DFT results

Crystal  Space group  Case  Theory  Remark  Result
Cs1 H4 Li1 N2  P6222  -  r2SCAN  signs depend on the cell's orientation  linear electrooptic coefficient r41 (ionic term) 0.94 pm/V
double perovskite Ca2NiWO6  -  -  r2SCAN+U and HSE06  -  total (electronic + ionic) dielectric constant 18.4
Mn3Ge  Pmmn  -  r2SCAN  -  rms atomic displacement of manganese per Cartesian direction at 0 K 0.044 Å; rms atomic displacement of germanium per Cartesian direction at 0 K 0.040 Å
Ba2 In1 La1 S5  Cmc21  -  r2SCAN+rVV10  -  shortest In–S bond length 2.41 Å; shortest La–S bond length 2.78 Å; shortest Ba–S bond length 3.15 Å
O1 P1 Sb1 Sr4  I4mm  -  r2SCAN+rVV10  -  strontium phonon band centre 113 cm-1; antimony phonon band centre 96 cm-1; phosphorus phonon band centre 179 cm-1; oxygen phonon band centre 338 cm-1
yavapaiite-type SrGe(PO4)2  C2/m  holes  HSE06 + spin-orbit coupling  -  maximum power factor divided by relaxation time at 300 K 15 ×10¹⁰ W/(m K² s); maximum power factor divided by relaxation time at 600 K 29 ×10¹⁰ W/(m K² s); maximum power factor divided by relaxation time at 900 K 37 ×10¹⁰ W/(m K² s)
double perovskite Ba2ZnUO6  -  -  r2SCAN  -  calculated bandgap 1.95 eV
K2 P2 Si1  Ibam  at T = 600 K  r2SCAN+rVV10  -  lattice contribution to the thermal conductivity along a within one grain of size 100 nm 0.76 W/(m·K); phonon thermal conductivity in the b direction inside one 100 nm grain 0.71 W/(m·K); lattice thermal conductivity κ_L of an individual 100 nm crystallite along the c axis 2.1 W/(m·K)